Relaxed structures from a DFT study of these cases:
- an O vacancy with added 2 H near the interface of HfO2 on Ge(001)
- an O vacancy near the interface of HfO2 on Ge(001)

They can include metastable forms and reference structures, such as a clean host or a free molecule. Learned potentials proposed many of the starting structures, and made any amorphous part.

A periodic cell (Ge88H6Hf37O85, charge +2), relaxed in r2SCAN:
216
Lattice="11.3521 0 0 0 11.3521 0 -0.0988 -0.4446 27.7928" pbc="T T T"
Ge 0.285 2.449 0.485
Ge 5.809 7.952 0.531
Ge 11.074 8.75 0.463
Ge 2.606 0.084 0.605
Ge 5.075 3.233 0.63
Ge 3.249 4.993 0.616
Ge 8.093 5.526 0.566
Ge 8.761 11.261 0.725
Ge 9.79 7.014 1.685
Ge 7.046 9.773 1.728
Ge 4.175 1.382 1.92
Ge 1.423 4.086 1.93
Ge 4.147 6.874 1.938
Ge 6.882 4.073 2.046
Ge 1.28 9.897 1.964
Ge 10.057 1.383 2.09
Ge 11.262 5.596 3.149
Ge 8.456 8.403 3.246
Ge 5.632 11.222 3.184
Ge 2.746 8.407 3.257
Ge 2.751 2.674 3.429
Ge 8.461 2.738 3.355
Ge 5.595 5.587 3.454
Ge -0.012 11.244 3.515
Ge 1.332 6.962 4.65
Ge 7.044 1.244 4.684
Ge 9.893 4.215 4.697
Ge 4.218 9.83 4.662
Ge 4.18 4.119 4.792
Ge 7.061 7.033 4.752
Ge 9.843 9.783 4.755
Ge 1.402 1.307 4.888
Ge 5.655 2.692 6.12
Ge 2.752 5.573 6.112
Ge 8.488 5.614 6.143
Ge 5.628 8.442 6.13
Ge 11.301 8.363 6.112
Ge 8.444 11.227 6.137
Ge 11.295 2.779 6.161
Ge 2.854 11.217 6.184
Ge 9.868 1.319 7.528
Ge 7.072 4.145 7.514
Ge 4.191 6.99 7.504
Ge 1.384 9.779 7.517
Ge 4.269 1.305 7.586
Ge 1.383 4.181 7.575
Ge 9.913 6.989 7.591
Ge 7.055 9.835 7.573
Ge 11.311 -0.131 8.892
Ge 5.627 5.568 8.9
Ge 2.784 8.376 8.943
Ge 5.674 -0.11 9
Ge 2.839 2.76 8.956
Ge 8.506 2.77 8.951
Ge -0.023 5.571 9.003
Ge 8.505 8.443 8.98
Ge 1.379 1.293 10.265
Ge 7.061 6.983 10.3
Ge 4.222 9.775 10.327
Ge 7.107 1.352 10.354
Ge 9.947 4.137 10.418
Ge 4.24 4.2 10.398
Ge 1.377 7.004 10.415
Ge 9.953 9.851 10.423
Ge 2.78 -0.125 11.645
Ge 8.515 5.643 11.725
Ge 5.633 8.354 11.727
Ge 8.565 -0.004 11.786
Ge 0.058 2.656 11.783
Ge 5.699 2.76 11.755
Ge 2.776 5.593 11.829
Ge -0.012 8.406 11.892
Ge 4.183 1.3 13
Ge 7.073 9.887 13.007
Ge 7.252 4.092 13.12
Ge 1.363 4.164 13.228
Ge 4.215 6.979 13.236
Ge 1.517 9.842 13.239
Ge 9.964 1.363 13.347
Ge 9.915 6.965 13.312
Ge 5.549 -0.164 14.342
Ge 5.914 5.661 14.329
Ge 2.757 2.591 14.457
Ge 10.855 5.067 14.513
Ge 8.242 8.375 14.491
Ge 9.103 3.314 14.571
Ge 3.215 8.742 14.625
Ge 0.001 -0.213 14.667
O 6.839 7.219 14.701
O 4.419 10.039 15.191
H 1.835 1.629 15.298
H 6.3 0.596 15.449
O 4.087 3.155 15.58
H 4.615 2.387 15.869
H -0.048 5.285 15.947
O 5.946 5.282 16.067
O 3.146 5.558 16.196
O 2.665 8.451 16.243
O 8.079 8.841 16.204
O 8.697 3.054 16.261
O 11.043 10.703 16.283
O 8.586 5.966 16.696
Hf 6.753 7.174 16.862
O 0.234 7.714 16.892
O 5.074 8.056 17.211
O 2.281 10.726 17.336
O 4.444 0.783 17.4
O 5.907 3.044 17.414
Hf 4.263 4.48 17.449
Hf 2.038 6.742 17.365
Hf 7.631 4.241 17.512
Hf 4.278 9.863 17.462
O 8.351 0.531 17.572
O 6.252 10.434 17.741
O 2.535 3.2 17.845
Hf 0.654 9.512 17.853
O 0.469 5.527 17.962
Hf 6.397 1.178 18.07
Hf 10.044 6.792 18.109
Hf 8.323 9.89 18.126
Hf 2.598 1.18 18.158
O 6.046 5.626 18.392
O 10.062 8.877 18.354
O 0.537 1.427 18.646
O 7.764 7.791 18.552
Hf 9.763 1.57 18.723
O 3.2 5.695 18.736
O 2.022 8.232 18.823
O 10.435 3.552 18.923
O 7.991 2.698 18.987
O 8.507 5.286 19.031
Hf 1.024 3.92 19.098
O 9.838 -0.268 19.531
O 4.091 9.887 19.503
O 1.022 10.329 19.746
O 5.798 0.907 19.931
O 4.359 3.659 19.92
Hf 6.941 6.526 19.966
O 10.402 6.702 20.046
O 7.568 10.147 20.013
O 2.961 1.043 20.052
Hf 9.134 4.024 20.529
O 5.981 8.175 20.576
O 1.446 5.189 20.672
Hf 3.489 5.382 20.743
Hf 2.453 9.1 20.694
Hf 0.758 0.751 20.796
O 10 1.901 20.829
O 1.195 2.743 20.83
Hf 5.674 10.259 20.757
Hf 4.536 2.076 21.079
O 3.351 7.315 21.285
Hf 9.106 10.344 21.291
O 7.985 5.553 21.384
O 5.449 5.779 21.457
O 10.543 4.561 21.829
Hf 10.826 6.766 21.963
O 0.832 8.371 21.99
O 9.348 8.489 21.987
O 8.072 3.15 22.107
O 4.094 9.561 22.052
O 1.91 10.883 22.07
O 10.78 -0.214 22.216
O 5.348 0.352 22.359
Hf 5.086 7.733 22.395
O 8.165 0.292 22.482
Hf 1.053 3.977 22.481
O 3.087 4.427 22.518
O 3.215 1.805 22.579
O 5.378 3.181 22.679
O 6.724 9.331 22.735
Hf 6.782 4.613 22.763
Hf 9.508 1.887 22.87
O 0.216 2.126 23.276
Hf 3.529 -0.077 23.388
O 0.826 5.881 23.376
O 6.697 6.781 23.411
Hf 0.577 9.824 23.395
O 9.501 6.455 23.522
Hf 8.282 8.158 23.791
Hf 6.66 -0.204 23.963
Hf 3.774 3.272 24.05
O 4.526 7.523 24.332
O 2.387 9.773 24.275
O 10.308 9.031 24.424
O 9.407 3.381 24.467
O 1.744 3.704 24.57
O 9.388 0.91 24.693
O 7.227 4.684 24.714
O 4.902 10.475 24.717
O 0.305 -0.165 25.049
O 2.942 1.399 24.964
O 6.824 1.573 24.97
O 4.678 4.793 24.98
O 7.957 9.894 24.972
Hf 0.967 1.762 25.162
Hf 9.217 5.369 25.174
Hf 5.953 6.314 25.344
Hf 1.403 5.731 25.367
O 8.035 7.039 25.573
Hf 3.572 8.836 25.623
Hf 9.774 10.546 25.642
O 2.122 7.502 25.802
Hf 8.409 2.28 25.859
O 10.958 5.681 26.073
O 10.953 2.354 26.639
O 5.156 7.831 26.692
O 2.438 4.831 26.87
H 0.291 7.941 26.941
H 5.476 2.386 27.024
O 8.545 4.112 26.975
O 8.554 0.494 27.061
O 3.272 9.984 27.229
O 1.436 0.871 27.581
O 6.608 6.039 27.635
O 9.874 9.695 27.621

A periodic cell (Ge88H6Hf37O85, charge +2), relaxed in r2SCAN:
216
Lattice="11.3521 0 0 0 11.3521 0 -0.0988 -0.4446 27.7928" pbc="T T T"
Ge 0.304 2.44 0.479
Ge 8.144 5.503 0.521
Ge 5.87 7.927 0.515
Ge 11.098 8.717 0.463
Ge 2.611 0.081 0.587
Ge 5.095 3.195 0.623
Ge 3.285 4.949 0.63
Ge 8.8 11.228 0.693
Ge 9.808 6.989 1.677
Ge 7.067 9.762 1.714
Ge 4.175 1.363 1.919
Ge 1.431 4.074 1.928
Ge 4.171 6.864 1.9
Ge 1.29 9.888 1.949
Ge 6.911 4.058 2.003
Ge 10.069 1.363 2.071
Ge 11.263 5.574 3.147
Ge 2.759 8.391 3.232
Ge 8.463 8.381 3.232
Ge 5.633 11.197 3.172
Ge 8.464 2.718 3.333
Ge 2.739 2.645 3.425
Ge 5.609 5.566 3.419
Ge -0.007 11.225 3.499
Ge 1.334 6.951 4.629
Ge 7.039 1.231 4.664
Ge 9.884 4.194 4.687
Ge 7.054 7.016 4.734
Ge 4.214 9.809 4.653
Ge 9.844 9.77 4.732
Ge 4.173 4.108 4.755
Ge 1.387 1.282 4.887
Ge 5.626 2.675 6.089
Ge 2.747 5.555 6.088
Ge 8.471 5.595 6.129
Ge 11.29 8.348 6.089
Ge 5.618 8.421 6.12
Ge 8.439 11.209 6.111
Ge 11.275 2.756 6.156
Ge 2.837 11.189 6.18
Ge 9.837 1.301 7.525
Ge 7.024 4.133 7.483
Ge 1.369 4.163 7.549
Ge 4.169 6.972 7.492
Ge 1.359 9.75 7.514
Ge 7.051 9.825 7.548
Ge 4.246 1.292 7.568
Ge 9.894 6.984 7.568
Ge 2.807 2.742 8.944
Ge 8.424 2.748 8.917
Ge 5.594 5.554 8.895
Ge 2.753 8.336 8.941
Ge 11.284 11.198 8.884
Ge 5.663 -0.12 8.967
Ge 11.31 5.561 8.962
Ge 8.483 8.432 8.968
Ge 1.349 1.272 10.253
Ge 9.864 4.147 10.32
Ge 7.016 6.987 10.292
Ge 4.213 9.763 10.276
Ge 7.045 1.343 10.367
Ge 4.199 4.19 10.395
Ge 1.345 6.955 10.421
Ge 9.912 9.842 10.423
Ge 2.807 -0.145 11.605
Ge 11.253 2.644 11.657
Ge 8.479 5.645 11.695
Ge 5.581 8.35 11.73
Ge 8.51 -0.004 11.788
Ge 5.628 2.759 11.785
Ge 2.724 5.53 11.866
Ge -0.023 8.392 11.866
Ge 7.005 9.905 13.017
Ge 4.107 1.311 13.07
Ge 1.247 4.017 13.144
Ge 7.225 4.098 13.11
Ge 1.493 9.844 13.152
Ge 9.953 1.315 13.304
Ge 4.156 6.979 13.262
Ge 9.893 6.961 13.279
Ge 2.131 2.041 14.311
Ge 5.916 5.701 14.329
Ge 5.484 -0.15 14.392
Ge 10.822 5.036 14.448
Ge 0.385 0.136 14.536
Ge 9.08 3.278 14.533
Ge 8.241 8.412 14.47
Ge 3.163 8.798 14.632
O 6.798 7.292 14.71
O 4.334 10.091 15.268
H 6.261 0.564 15.513
H 11.291 5.309 15.867
O 2.692 2.524 15.994
O 5.939 5.324 16.086
O 11.293 10.87 16.131
H 2.318 3.397 16.213
O 2.575 8.499 16.248
O 8.095 8.907 16.21
O 8.634 3.114 16.254
O 3.074 5.567 16.474
O 8.524 6.051 16.682
Hf 6.682 7.252 16.838
H 0.183 0.809 17.01
O 0.011 7.974 17.045
O 5.042 8.187 17.224
Hf 7.522 4.308 17.414
Hf 1.916 6.954 17.447
O 8.126 0.653 17.514
O 4.39 0.757 17.46
O 5.715 3.171 17.508
Hf 4.171 9.946 17.609
O 2.197 10.789 17.605
O 0.342 1.544 17.683
Hf 4.179 4.639 17.821
O 0.348 5.697 17.884
Hf 0.403 9.769 17.941
Hf 2.542 1.387 17.981
Hf 6.296 1.297 18.102
Hf 8.209 9.971 18.081
O 6.21 10.462 18.098
O 2.404 3.452 18.244
Hf 9.912 6.834 18.187
O 5.873 5.793 18.436
O 7.749 7.855 18.518
O 10.044 10.947 18.515
Hf 9.719 1.642 18.56
O 7.987 2.799 18.936
O 8.346 5.351 18.948
O 1.911 8.449 18.891
O 10.494 3.515 19.021
O 2.951 5.884 18.987
O 10.075 8.696 19.082
Hf 0.939 4.365 19.307
O 4.114 9.984 19.624
O 2.813 1.174 19.947
O 5.795 1.035 19.991
O 4.33 3.83 20.02
Hf 6.878 6.615 19.963
O 0.684 10.511 20.012
O 10.334 6.135 20.082
O 7.966 10.338 20.098
Hf 9.122 4.2 20.458
O 6.048 8.304 20.54
O 10.159 1.313 20.601
Hf 2.518 9.21 20.742
Hf 9.919 10.098 20.695
O 1.171 2.927 20.794
Hf 5.928 10.363 20.788
O 1.338 5.48 20.996
Hf 3.457 5.521 20.954
Hf 4.449 2.124 21.079
Hf 0.997 0.936 21.201
O 7.93 5.615 21.349
O 3.388 7.469 21.36
O 5.429 5.886 21.491
O 9.488 8.459 21.849
O 10.496 4.349 21.925
Hf 10.944 6.682 21.941
O 8.101 3.15 21.958
O 0.847 8.337 21.95
O 4.224 9.667 22.064
O 2.015 10.795 22.153
O 10.833 10.969 22.347
O 5.37 0.459 22.395
Hf 5.181 7.877 22.444
O 8.136 0.376 22.524
O 3.08 1.777 22.514
Hf 0.998 3.96 22.599
O 3.042 4.462 22.623
Hf 9.47 1.752 22.736
O 5.316 3.199 22.68
Hf 6.796 4.588 22.712
O 6.743 9.38 22.7
O 0.345 1.929 23.113
Hf 3.625 -0.106 23.449
O 9.553 6.447 23.423
O 6.777 6.843 23.369
O 0.759 5.836 23.508
Hf 0.633 9.696 23.471
Hf 8.395 8.205 23.645
Hf 6.764 -0.132 23.939
Hf 3.771 3.295 24.106
O 4.579 7.498 24.323
O 2.496 9.686 24.272
O 9.505 3.375 24.393
O 10.368 8.925 24.453
O 1.672 3.629 24.613
O 7.288 4.703 24.616
O 9.617 0.919 24.662
O 4.98 10.475 24.747
O 8.048 9.9 24.883
O 2.967 1.393 24.956
O 6.992 1.594 24.993
O 4.734 4.774 24.983
O 0.417 -0.295 25.106
Hf 9.276 5.379 25.095
Hf 0.963 1.655 25.16
Hf 6.057 6.339 25.3
Hf 1.4 5.693 25.467
O 8.108 7.044 25.49
Hf 9.82 10.505 25.621
Hf 3.638 8.798 25.66
Hf 8.614 2.276 25.842
O 2.192 7.442 25.854
O 10.947 5.681 26.141
O 10.952 2.319 26.623
O 5.252 7.834 26.667
O 8.588 4.117 26.905
O 2.477 4.71 26.861
O 8.647 0.439 27.008
H 5.45 2.35 27.004
H 0.334 7.914 26.952
O 3.291 9.978 27.221
O 1.459 0.882 27.535
O 6.677 6.034 27.587
O 9.897 9.643 27.6

A periodic cell (Ge88H6Hf37O85, charge +2), relaxed in r2SCAN:
216
Lattice="11.3521 0 0 0 11.3521 0 -0.0988 -0.4446 27.7928" pbc="T T T"
Ge 0.305 2.444 0.474
Ge 8.146 5.501 0.524
Ge 5.873 7.928 0.515
Ge 11.1 8.719 0.462
Ge 2.615 0.082 0.585
Ge 5.099 3.201 0.621
Ge 3.288 4.953 0.627
Ge 8.798 11.231 0.698
Ge 9.809 6.994 1.674
Ge 7.066 9.766 1.713
Ge 4.176 1.369 1.914
Ge 1.431 4.081 1.921
Ge 4.17 6.872 1.895
Ge 1.289 9.895 1.946
Ge 6.91 4.064 2.007
Ge 10.069 1.373 2.067
Ge 11.265 5.583 3.142
Ge 2.76 8.401 3.226
Ge 8.465 8.389 3.228
Ge 5.634 11.206 3.167
Ge 8.466 2.726 3.33
Ge 2.741 2.655 3.418
Ge 5.608 5.577 3.415
Ge -0.006 11.237 3.493
Ge 1.334 6.963 4.621
Ge 4.213 9.821 4.646
Ge 7.039 1.242 4.657
Ge 4.172 4.12 4.748
Ge 9.885 4.206 4.681
Ge 7.054 7.028 4.727
Ge 9.844 9.784 4.723
Ge 1.387 1.296 4.88
Ge 5.628 2.689 6.079
Ge 11.277 2.771 6.148
Ge 2.748 5.569 6.08
Ge 8.472 5.609 6.12
Ge 5.619 8.435 6.112
Ge 11.293 8.366 6.077
Ge 8.441 11.223 6.104
Ge 2.837 11.204 6.17
Ge 9.838 1.318 7.514
Ge 1.369 4.181 7.54
Ge 7.023 4.15 7.472
Ge 4.168 6.989 7.482
Ge 1.359 9.769 7.504
Ge 7.049 9.842 7.537
Ge 4.245 1.309 7.555
Ge 9.894 7.006 7.551
Ge 11.285 -0.135 8.875
Ge 2.809 2.76 8.93
Ge 8.425 2.767 8.903
Ge 5.595 5.573 8.884
Ge 11.312 5.59 8.944
Ge 2.755 8.359 8.93
Ge 5.661 -0.102 8.953
Ge 8.482 8.451 8.953
Ge 1.353 1.293 10.242
Ge 7.043 1.362 10.349
Ge 9.861 4.183 10.293
Ge 7.016 7.011 10.278
Ge 4.215 9.784 10.267
Ge 4.198 4.209 10.38
Ge 1.345 6.983 10.407
Ge 9.908 9.861 10.408
Ge 2.808 -0.128 11.599
Ge 11.257 2.691 11.619
Ge 8.477 5.672 11.679
Ge 5.587 8.374 11.72
Ge 8.498 0.009 11.768
Ge 5.631 2.78 11.765
Ge 2.73 5.563 11.846
Ge -0.031 8.415 11.854
Ge 7.002 9.925 13.02
Ge 4.122 1.329 13.055
Ge 1.239 4.069 13.117
Ge 7.219 4.126 13.087
Ge 1.496 9.849 13.148
Ge 9.934 1.372 13.24
Ge 4.164 7.001 13.247
Ge 9.887 6.987 13.27
Ge 2.157 2.111 14.267
Ge 5.914 5.717 14.325
Ge 5.473 -0.137 14.397
Ge 0.423 0.256 14.4
Ge 10.816 5.067 14.44
Ge 9.071 3.312 14.506
Ge 8.237 8.43 14.472
Ge 3.164 8.8 14.634
O 6.806 7.3 14.708
O 4.312 10.109 15.262
H 6.248 0.571 15.523
H -0.057 5.332 15.857
O 2.62 2.503 15.992
O 5.943 5.328 16.074
O -0.042 11.046 16.076
O 8.621 3.116 16.212
H 2.317 3.403 16.215
O 2.58 8.452 16.233
O 8.103 8.917 16.211
O 3.07 5.536 16.475
H 0.076 0.504 16.691
O 8.541 6.048 16.685
Hf 6.697 7.242 16.841
O 0.009 8 17.061
O 5.08 8.224 17.196
Hf 7.54 4.295 17.418
O 8.139 0.645 17.531
O 4.38 0.76 17.481
O 5.729 3.175 17.502
Hf 1.929 6.933 17.452
Hf 4.191 9.976 17.62
O 2.206 10.733 17.597
Hf 4.189 4.625 17.827
O 0.375 1.467 17.851
O 0.358 5.694 17.891
Hf 2.449 1.371 17.995
Hf 0.44 9.733 18.037
Hf 6.3 1.305 18.114
Hf 8.194 9.968 18.089
O 6.214 10.474 18.142
O 2.433 3.45 18.249
Hf 9.923 6.824 18.215
O 5.888 5.797 18.426
O 7.771 7.853 18.523
O 10.047 10.875 18.502
Hf 9.789 1.6 18.567
O 8.006 2.8 18.918
O 1.896 8.412 18.929
O 10.484 3.517 19.025
O 8.352 5.355 18.952
O 2.991 5.899 18.984
O 10.139 8.634 19.177
Hf 0.935 4.328 19.303
O 4.107 9.965 19.634
O 5.804 1.035 20.004
O 2.8 1.15 19.957
O 4.339 3.82 20.024
Hf 6.883 6.606 19.967
O 0.693 10.473 20.045
O 10.337 6.092 20.098
O 7.973 10.311 20.114
Hf 9.117 4.183 20.455
O 6.047 8.294 20.542
O 10.175 1.282 20.61
Hf 9.913 10.055 20.724
O 1.175 2.912 20.8
Hf 2.524 9.191 20.774
Hf 5.926 10.353 20.789
O 1.342 5.456 20.984
Hf 3.459 5.509 20.955
Hf 4.441 2.112 21.077
Hf 0.995 0.921 21.198
O 7.928 5.6 21.353
O 3.385 7.45 21.39
O 5.433 5.877 21.491
O 10.493 4.314 21.934
Hf 10.941 6.662 21.949
O 9.478 8.43 21.878
O 8.098 3.131 21.961
O 0.842 8.319 21.971
O 4.227 9.653 22.074
O 2.012 10.783 22.169
O 5.368 0.444 22.398
O 10.828 10.943 22.366
O 8.137 0.364 22.529
O 3.082 1.767 22.523
Hf 5.188 7.862 22.45
Hf 0.999 3.942 22.599
O 3.044 4.449 22.625
Hf 9.472 1.741 22.738
O 5.315 3.186 22.68
Hf 6.797 4.57 22.715
O 6.744 9.363 22.709
O 0.346 1.911 23.117
O 9.554 6.426 23.435
O 6.778 6.824 23.379
Hf 3.624 -0.114 23.456
O 0.763 5.821 23.504
Hf 0.631 9.681 23.489
Hf 8.393 8.186 23.668
Hf 6.763 -0.145 23.939
Hf 3.772 3.281 24.106
O 4.579 7.485 24.329
O 2.496 9.68 24.284
O 9.503 3.362 24.398
O 10.366 8.91 24.474
O 1.673 3.617 24.616
O 7.289 4.684 24.623
O 9.607 0.91 24.667
O 4.98 10.462 24.753
O 8.043 9.888 24.895
O 2.969 1.382 24.963
O 6.981 1.583 24.995
O 4.735 4.759 24.989
O 0.413 -0.303 25.119
Hf 9.278 5.361 25.103
Hf 0.965 1.646 25.162
Hf 6.054 6.321 25.306
Hf 1.403 5.684 25.463
O 8.108 7.025 25.503
Hf 9.815 10.499 25.627
Hf 3.643 8.79 25.662
Hf 8.601 2.267 25.841
O 2.193 7.434 25.855
O 10.952 5.671 26.144
O 10.953 2.316 26.621
O 5.26 7.83 26.667
O 8.588 4.106 26.915
O 2.482 4.704 26.858
O 8.641 0.438 27.013
H 5.458 2.358 27.004
H 0.335 7.915 26.951
O 3.295 9.967 27.229
O 1.464 0.885 27.536
O 6.674 6.027 27.595
O 9.895 9.644 27.607

A periodic cell (Ge88H6Hf37O85, charge +1, net moment 1 μB), relaxed in r2SCAN:
216
Lattice="11.3521 0 0 0 11.3521 0 -0.0988 -0.4446 27.7928" pbc="T T T"
Ge 0.316 2.424 0.466
Ge 8.133 5.496 0.538
Ge 5.85 7.926 0.522
Ge 11.077 8.74 0.458
Ge 2.631 0.056 0.614
Ge 5.096 3.195 0.637
Ge 3.281 4.958 0.618
Ge 8.773 11.262 0.687
Ge 9.802 6.996 1.685
Ge 7.064 9.763 1.72
Ge 4.185 1.358 1.94
Ge 1.435 4.068 1.921
Ge 4.171 6.851 1.926
Ge 6.906 4.053 2.033
Ge 1.288 9.871 1.966
Ge 10.068 1.368 2.073
Ge 11.268 5.572 3.152
Ge 8.461 8.384 3.248
Ge 5.641 11.193 3.197
Ge 2.754 8.374 3.259
Ge 2.75 2.655 3.436
Ge 8.468 2.711 3.358
Ge 5.604 5.556 3.453
Ge 11.338 11.221 3.512
Ge 7.047 1.22 4.697
Ge 9.894 4.192 4.706
Ge 1.334 6.934 4.661
Ge 4.216 9.801 4.672
Ge 4.175 4.098 4.808
Ge 7.059 7.011 4.753
Ge 9.841 9.761 4.768
Ge 1.395 1.286 4.891
Ge 5.641 2.658 6.138
Ge 2.737 5.542 6.143
Ge 11.295 8.334 6.127
Ge 5.618 8.406 6.143
Ge 11.29 2.753 6.178
Ge 8.481 5.592 6.152
Ge 2.842 11.193 6.193
Ge 8.433 11.197 6.162
Ge 9.862 1.292 7.548
Ge 7.054 4.124 7.521
Ge 4.172 6.969 7.533
Ge 1.37 9.76 7.532
Ge 4.251 1.27 7.614
Ge 1.36 4.15 7.617
Ge 9.903 6.96 7.614
Ge 7.033 9.797 7.598
Ge 5.6 5.532 8.921
Ge 11.296 11.19 8.922
Ge 2.817 2.721 8.995
Ge 8.483 2.747 8.955
Ge 2.758 8.359 8.971
Ge 8.497 8.416 9.006
Ge 5.634 11.187 9.039
Ge 11.293 5.537 9.056
Ge 1.357 1.254 10.315
Ge 7.098 1.303 10.344
Ge 7.034 6.953 10.31
Ge 4.219 4.165 10.434
Ge 1.345 6.996 10.447
Ge 4.164 9.747 10.409
Ge 9.88 4.104 10.469
Ge 9.932 9.828 10.463
Ge 2.706 -0.166 11.762
Ge 8.557 0.002 11.816
Ge -0.019 2.592 11.81
Ge 5.697 2.694 11.754
Ge 8.429 5.611 11.786
Ge 5.637 8.325 11.76
Ge 2.768 5.6 11.855
Ge -0.033 8.392 11.945
Ge 7.06 9.892 13.012
Ge 4.157 1.291 13.055
Ge 7.186 4.032 13.183
Ge 1.324 4.102 13.188
Ge 4.296 6.918 13.296
Ge 9.847 6.952 13.315
Ge 9.977 1.259 13.428
Ge 1.375 9.861 13.379
Ge 5.524 -0.186 14.365
Ge 2.902 2.747 14.542
Ge 10.817 5.041 14.461
Ge 5.46 5.084 14.478
Ge 8.157 8.337 14.476
Ge 9.09 3.25 14.573
Ge 3.19 8.722 14.582
O 6.729 7.288 14.7
Ge 0.122 -0.015 14.97
O 4.27 3.794 15.114
O 4.403 9.995 15.207
H 1.17 1.098 15.35
H 3 5.454 15.416
H 6.296 0.544 15.483
H 11.271 5.312 15.887
O 5.923 5.281 16.196
O 2.677 8.397 16.215
O 8.138 8.841 16.211
O 8.72 3.05 16.305
O 3.006 5.625 16.359
O 10.792 10.769 16.504
O 8.514 5.965 16.678
Hf 6.687 7.199 16.756
O 0.095 7.932 17.04
O 4.99 7.986 17.297
O 4.354 0.66 17.355
O 2.144 10.638 17.43
O 5.828 3.015 17.463
Hf 7.58 4.23 17.485
Hf 1.845 6.992 17.489
Hf 4.166 9.791 17.455
O 8.226 0.571 17.579
Hf 4.288 4.429 17.622
O 2.552 3.188 17.774
O 6.198 10.344 17.776
O 0.361 5.639 17.942
Hf 6.278 1.094 17.974
Hf 2.52 1.146 18.112
Hf 0.31 9.758 18.1
Hf 8.277 9.889 18.065
Hf 9.895 6.772 18.16
O 5.88 5.564 18.513
O 7.665 7.78 18.494
O 0.541 1.412 18.647
Hf 9.773 1.626 18.639
O 2.943 5.615 18.778
O 9.91 8.729 18.751
O 10.53 3.598 18.936
O 8.08 2.794 19.011
O 8.403 5.32 18.969
O 1.887 8.319 18.954
Hf 1.109 4.101 19.07
O 9.923 11.005 19.189
O 4.063 9.904 19.516
O 5.77 0.93 19.871
O 4.3 3.715 19.857
Hf 6.868 6.54 19.931
O 0.988 10.438 19.93
O 2.955 1.083 20.016
O 7.616 10.211 20.007
O 10.255 6.35 20.113
Hf 9.188 4.149 20.467
O 5.972 8.21 20.556
O 10.09 1.747 20.749
Hf 2.475 9.186 20.749
Hf 5.705 10.275 20.709
O 1.296 2.904 20.759
O 1.349 5.375 20.793
Hf 3.448 5.462 20.788
Hf 0.879 0.905 20.912
Hf 4.537 2.104 21.021
Hf 9.298 10.332 21.1
O 7.933 5.562 21.339
O 3.369 7.377 21.297
O 5.411 5.805 21.48
O 10.532 4.437 21.944
Hf 10.942 6.707 21.934
O 9.401 8.519 21.912
O 8.125 3.153 22.037
O 0.857 8.365 21.993
O 4.148 9.599 22.065
O 1.974 10.909 22.135
O 10.85 -0.245 22.215
O 5.398 0.381 22.313
O 8.271 0.22 22.385
Hf 5.136 7.768 22.41
O 3.237 1.812 22.538
Hf 1.06 3.989 22.502
O 3.104 4.451 22.508
O 5.388 3.185 22.616
Hf 6.808 4.6 22.728
O 6.726 9.3 22.736
Hf 9.539 1.867 22.777
O 0.318 2.045 23.143
Hf 3.602 -0.072 23.402
O 0.862 5.875 23.425
O 6.75 6.776 23.387
Hf 0.621 9.817 23.407
O 9.573 6.469 23.456
Hf 8.347 8.175 23.713
Hf 6.739 -0.205 23.875
Hf 3.805 3.28 24.016
O 4.573 7.512 24.335
O 2.456 9.757 24.279
O 9.516 3.372 24.428
O 10.351 9.016 24.412
O 9.474 0.911 24.632
O 1.755 3.685 24.553
O 7.312 4.665 24.669
O 4.986 10.496 24.704
O 2.971 1.405 24.939
O 6.918 1.584 24.867
O 4.762 4.776 24.919
O 8.011 9.896 24.916
O 0.36 -0.191 25.054
Hf 0.988 1.74 25.112
Hf 9.286 5.373 25.111
Hf 6.033 6.314 25.319
Hf 1.446 5.72 25.399
O 8.101 7.033 25.517
Hf 3.626 8.826 25.631
Hf 9.804 10.543 25.613
Hf 8.483 2.288 25.796
O 2.186 7.482 25.835
O 10.994 5.674 26.085
O 11.001 2.325 26.608
O 5.222 7.821 26.676
O 2.509 4.77 26.844
O 8.594 4.101 26.937
H 0.292 7.928 26.937
O 8.589 0.491 27.01
H 5.476 2.346 27.025
O 3.322 9.974 27.235
O 1.467 0.839 27.58
O 6.659 6.023 27.603
O 9.886 9.687 27.596
